DFT results

* α-cristobalite SiO2(101) surface with 4.9 single silanol groups per nm², band of the rock of CH3 bonded to C (mixed with the rock of CH2 bonded to C and O; the 3rd highest in wavenumber of 3 such; one mode per cell) at the reacting site after the step O-H* + SiMe3(OEt) → O-SiMe2(OEt)* + CH4, 1.6 nm² surface cell: rev-vdW-DF2 (remark: not checked against measurements; the product may have lower forms) IR band intensity per simulation cell (electric field along the surface normal) 2.5 km/mol